Q: What does r2SCAN give for diffusion of the W vacancy along the coincidence interface of tetragonal WSi2(110) with N-terminated TiN(111) (surface cell ratio 4:9, misorientation 0.2°, ε1 = 1.2% and ε2 = 0.4% in TiN) (remark: this method missed its lab check; an idealized interface)?
A: The energy of the defect at the boundary minus that of the same defect in bulk WSi$_2$ is -2.87 eV.

Q: What does RPBE give for diffusion of the interstitial H along the (211) twin boundary in C11b WSi2 (remark: not checked against measurements)?
A: The energy of the defect at the boundary minus that of the same defect in bulk WSi$_2$ is -0.82 eV.